Computed values

Crystal; Space group; Method; Result
AgC₃O₄N; No. 61; r²SCAN; "electron density of states mass 9.7 m_e; effective density of conduction states at 300 K 7.5e+20 per cm³; distance to the next conduction band 0.00 eV; hole mass 2.0 m_e; hole density of states mass 2.2 m_e; effective density of valence states at 300 K 7.9e+19 per cm³"
Ni9Sn2Ge; P4/mmm; r²SCAN; volume 12.0 Å³/atom